compound, symmetry, system, functional, remark, ΔE_sub [eV]
Al2AsGa2N3, No. 156, "Hg_Al center (next to 4 N), 1-in-8 replacement", PBE, -, 3.67
BP, No. 119, "S_P center, +1.6% biaxial strain in the (001) plane, 1/16 doping", SevenNet-l3i5+D3(BJ) (machine-learned potential), -, -0.30
As2GaIn2Sb, No. 156, "Sn_As center (next to 3 Ga and 1 In), 1-in-8 replacement", LDA, -, 0.52
CaCu5-type Co5Gd, -, "Y_Gd center, 1-in-6 replacement", PBEsol, not the ground state, -0.20
MgTe, No. 36, "P_Te center, +1.5% biaxial strain in the (10-10) plane, 1/16 doping", MACE-MPA-0 (machine-learned potential), -, 0.82
HfZrTiN3, P3m1, "Nb substituting for Ti, 1 in 4", rev-vdW-DF2, doubtful: it includes the strain energy of another functional's geometry, 1.31
Ga2Al3P4As, Cm, "Pb substituting for Al (site 2 of 3), 1 in 9", LDA, doubtful: it includes the strain energy of another functional's geometry, 2.44
ordered Si0.5Ge0.5, No. 166, "Sn_Ge center (next to 4 Ge), 1-in-16 replacement", r²SCAN, -, 0.52
Si4TaTi, No. 2, "Ni_Si center (next to 4 Si, 3 Ta and 1 Ti), 1-in-24 replacement", MACE-MPA-0 (machine-learned potential), -, 0.00
Ba3HfO9Ti2, No. 35, "P_O center (next to 2 Hf), 1-in-18 replacement", SevenNet-l3i5 (machine-learned potential), -, 6.73
Li2PdIn, F-43m, "Pb substituting for In, 1 in 8", PBEsol, -, 0.16
Heusler FeCo2Ge, Fm-3m, "Au substituting for Co, 1 in 16", MACE-MPA-0 (machine-learned potential), -, 1.82
Mo2S3Se, P-1, "W substituting for Mo (next to 4 S and 2 Se), 1 in 8", PBEsol, doubtful: it includes the strain energy of another functional's geometry, 0.20
Cu7Zn, No. 10, "Cd_Cu center (site 1 of 5), 1-in-28 replacement", PBEsol, -, 0.65
AlBMo MAB phase, -, "Cl_B center, 1-in-10 replacement", PBEsol, -, 6.19
ordered Cd0.5Mg0.5Te, No. 156, "Br_Te center (next to 1 Cd and 3 Mg), 1-in-18 replacement", PBE, -, 0.46
ordered WSe0.25Te1.75, No. 156, "Nb_W center (site 2 of 4), 1-in-12 replacement", optB88-vdW, doubtful: it includes the strain energy of another functional's geometry, -1.24
ordered Ge1.5Si1.5N4, No. 6, "Sb_Ge center (site 2 of 3), 1-in-6 replacement", PET-OMat-S (machine-learned potential), -, 3.71
ordered Al0.4Ga0.6As, No. 8, "Ge_Al center (site 2 of 2), 1-in-6 replacement", PBE, doubtful, 1.44
ordered In0.5Al0.5N, No. 160, "Sn_In center, 1-in-7 replacement", PBEsol+D3(BJ), doubtful: it includes the strain energy of another functional's geometry, 0.57
B2 MgSc, Pm-3m, "Li substituting for Mg, 1 in 16", PBEsol, -, 0.57
CN3Zr6, No. 146, "S_N center (site 1 of 3), 1-in-9 replacement", PBE, -, 0.87
AlCHfTa, No. 164, "N_C center (next to 6 Ta), 1-in-8 replacement", r²SCAN, doubtful, -0.50
In2Pt, No. 225, "Pd_Pt center, 1-in-8 replacement", PET-OMAD-S (machine-learned potential), -, 0.20
Sc2MnSe4, I41/amd, "Zn substituting for Mn, 1 in 4", SevenNet-0 (machine-learned potential), -, -0.39
AsIn3NP, No. 156, "S_N center, 1-in-4 replacement", MACE-MPA-0 (machine-learned potential), -, -2.23
Na4Au2CSe, Amm2, "Te substituting for Se, 1 in 4", MACE-MPA-0 (machine-learned potential), -, 0.61
CdO6Zn5, No. 156, "Cu_Zn center (site 2 of 5), 1-in-15 replacement", LDA, doubtful: it includes the strain energy of another functional's geometry, 2.76
CsLi2Cl3, Cmcm, "Cd substituting for Li, 1 in 8", revPBE, doubtful: it includes the strain energy of another functional's geometry, 3.50
vacancy-ordered double perovskite Br6Cs2Pt, -, "In_Pt center, 1-in-4 replacement", TPSS, doubtful: it includes the strain energy of another functional's geometry, -1.19
S2SnTe2Ti, No. 156, "As_S center (next to 3 Sn), 1-in-8 replacement", LDA, doubtful: it includes the strain energy of another functional's geometry, 1.03
Co4Nb4PbSn3, No. 215, "Al_Sn center, 1-in-6 replacement", PBE, doubtful: it includes the strain energy of another functional's geometry, 0.19